orthorhombic V3CuAg (#42) / PET-OMat-S (machine-learned potential) / mixing enthalpy with respect to I4/mmm V3Cu2 and I4/mmm V3Ag2 17.78 meV per atom